First-principles data

According to HSE06 on r2SCAN geometries, an O atom (bonded to 1 In and 3 Zn; 2.81 Å from the defect) (the higher in coupling of 2 such) at an O vacancy holding one H (charge -1; as H on metal; the missing O was bonded to 1 In and 3 Zn; nearest metals Zn at 1.8 Å, Zn at 2.2 Å, In at 2.3 Å, Zn at 2.5 Å and Zn at 3.1 Å) in amorphous ternary oxide containing indium and zinc in a mole ratio of 1 to 5 (remark: such values missed their lab check; a learned potential made the glass; it may ionize in a larger cell; metals trap two of the electrons, and in HSE06 such forms are almost never as stable as charge +1) has a nuclear quadrupole coupling constant C_Q of ¹⁷O of -1.57 MHz.
According to HSE06 on r2SCAN geometries, an O atom (bonded to 2 In and 1 Zn; 3.41 Å from the defect) at an O vacancy (charge 0; the missing O was bonded to 2 Ga and 2 Zn; nearest metals Ga at 1.5 Å, Zn at 1.8 Å, Zn at 1.9 Å, Ga at 2.4 Å and Zn at 3.5 Å) in amorphous InGaZnO4 (cooled at 3 K/ps) (remark: such values missed their lab check; a learned potential made the glass) has a nuclear quadrupole coupling constant C_Q of ¹⁷O of 5.14 MHz.
According to ωB97M-V//ωB97X-D3(BJ), gaseous ZrCl3(OtBu) (name: (tert-butoxo)trichlorozirconium) has a weight of Zr-centered 4d orbitals in the relaxed anion's excess-electron orbital of 69 %, a weight of Zr-centered 5s orbitals in the relaxed anion's excess-electron orbital of 14 %, a weight of Cl-centered 3p orbitals in the relaxed anion's excess-electron orbital of 9 %, a residual weight of the relaxed anion's extra-electron orbital after projecting out the occupied free-atom shells of 6 % and a root-mean-square orbital radius r_rms of the excess electron (relaxed anion) of 1.7 angstrom.
At the HSE06 on r2SCAN+rVV10 geometries level, polar orthorhombic (Pca21) ZrO2 with Sr on 3.12% of the cation sites and compensating vacancies on 1.56% of the O sites (epitaxially strained to the (001) plane of the polar phase at -2% biaxial strain, in its own lowest-energy orientation, single Zr31SrO63 SQS) (remark: not checked against measurements) shows a calculated energy band gap (counting any defect levels) of 5.14 eV.